DFT results

Within HSE, monoclinic Mo2AsP2 (space group Cm, No. 8) (remark: doubtful: it includes the strain energy of another functional's geometry) is found to have an energy of mixing from Mo2P3 and Mo2As3 in the P-6m2 structure of 30.61 meV/atom.